Calculated properties

crystal & symmetry & system & lab value & theory & remark & result \\
\hline
Nb2V2CN3 & P3m1 & - & - & r²SCAN+SOC & - & E_f -0.92 eV per atom \\
BaAgZn2 & R-3m & - & - & DFT-PBEsol & without LO-TO splitting & ω_max(Γ) 173 cm⁻¹ \\
Lu2NBi & P4/nmm & - & - & DFT-PBEsol & without LO-TO splitting & ω_max(Γ) 522 cm⁻¹ \\
MnP-type PtGe & - & +3% (001) biaxial strain & unstrained PtGe (B31, Pnma): band gap 0 eV (a metal, no gap) & DFT-r2SCAN & - & calculated VBM–CBM gap 0.00 eV \\
Sc3Zr & P4/mmm & - & - & DFT-r2SCAN & - & ρph(300 K) in the ab plane 65.62 μΩ·cm; ρc (phonon-limited, 300 K) 94.95 μΩ·cm; EPC constant λ 0.717; electron mean free path at 300 K 1.893 nm \\
Al2Se2Te & I41md & - & - & DFT-PBEsol & doubtful & hole conductivity effective mass (directional harmonic mean) 0.524 m₀ \\
ordered Al0.25In0.75N & P-43m & - & - & evGW0@r²SCAN & - & calculated VBM–CBM gap 1.42 eV \\
TaHfC2 & R3m & - & - & SevenNet-0 (machine-learned potential) & - & second-order elastic constant C44 97.04 GPa; Poisson's ratio (Voigt–Reuss–Hill average) 0.310; polycrystalline longitudinal elastic wave velocity vl 5.682 km/s; shear sound speed (polycrystalline) 2.982 km/s; θD^el 432.6 K \\
SrCu2GeS3Se & P1 & - & - & DFT-r2SCAN & - & volume 21.9 Å3/atom \\
YScAl2N4 & P2/m & +2.4% biaxial strain in the (001) plane & - & DFT-r2SCAN & - & calculated VBM–CBM gap 1.04 eV \\
Bi4Se2S & R-3m & under 4.5 GPa pressure & - & r²SCAN+D3(BJ) & - & D(E) averaged from about 0.2 eV below to about 0.2 eV above EF 0.074 states/eV per atom \\
Ti3SnO8 & Immm & - & - & DFT-HSE06 & - & E_f -2.79 eV per atom \\